DFT results

r2SCAN run on Ru at the Mo(110)/β-Si₃N₄(0001) coincidence interface, most stable site, one solute atom per 1.05 nm², matched at 15:2 surface cells, rotated by 19.5°, Si3N4 strained by 3.6% and 1.5% (remark: an idealized interface, with no sites tried inside the Si3N4) finished: shortest Ru-Si distance from the solute = 2.36 Å, shortest Ru-Mo distance from the solute = 2.50 Å, shortest Ru-N distance from the solute = 3.23 Å, Ru solute charge from Bader analysis = -0.99 e, Voronoi volume V_V of solute Ru = 15.2 Å3
r2SCAN run on Ru substituting for Co at the coincidence interface of Si-terminated CoSi2(111) with β-Si3N4(0001), most stable site, one solute atom per 0.49 nm², matched at 4:1 surface cells, rotated by 0°, Si3N4 strained by -1.2% and -1.2% (remark: an idealized interface, with no sites tried inside the Si3N4) finished: shortest Ru-Si distance from the solute = 2.39 Å, Ru solute charge from Bader analysis = -1.10 e, Voronoi volume V_V of solute Ru = 14.6 Å3
r2SCAN run on substitutional Ru on Si sites at the Σ11 (113)[11̄0] symmetric tilt grain boundary of fluorite-type CoSi₂, most stable site, one solute atom per 0.94 nm² finished: shortest Ru-Si distance from the solute = 2.40 Å, shortest Ru-Co distance from the solute = 2.69 Å, Ru solute charge from Bader analysis = -0.82 e, magnetic moment of the Ru solute (Hirshfeld) = 0.00 Bohr magnetons, Voronoi volume V_V of solute Ru = 12.8 Å3